Computed values

surface reaction Al(N(CH3)3)_ads → Al_ads + N(CH3)3_ads on Al/Rh-terminated RhAl(110); optB88-vdW//rev-vdW-DF2 (remark: this method puts whole depositions too far uphill); ΔrE for separately adsorbed species 0.38 eV
Cs2Cu5Se4 (Cmcm), r2SCAN structure, axes a < c < b; PBEsol + Boltzmann transport with a constant relaxation time (remark: the same calculation in r2SCAN missed its lab check on Hall coefficients for a constant mean free path; a component's sign depends on the scattering that is assumed; so anisotropic that a polycrystal's value can lie far from the mean; numerically unsure, as it hardly conducts in one direction); ordinary Hall effect (OHE) coefficient in a weak a-axis magnetic field at 295 K (negative for electrons) 10.2 ×10⁻¹⁰ m³/C; ordinary Hall coefficient for B ∥ b and ωcτ ≪ 1 at 295 K (RH < 0 for electrons) 8.80 ×10⁻¹⁰ m³/C; initial slope dρ_H/dB of the ordinary Hall resistivity at 295 K for B ∥ c (negative if electron-like) -9.84 ×10⁻¹⁰ m³/C; direction-averaged ordinary low-field Hall coefficient RH at 295 K (negative for electrons) 3.05 ×10⁻¹⁰ m³/C